Calculated properties

formula, case, functional, remark, electrostatic potential offset between vacuum plateaus (top minus bottom) [mV]
bilayer of α-In2Se3 (fourfold side down) in AbBcA AbBcA stacking, "registry given bottom first, anions in caps", optB86b-vdW, "not checked against measurements; rough, as the gap is nearly or fully closed; a layer's own planes slip at some shifts, so it may keep its form only by symmetry", -1886.5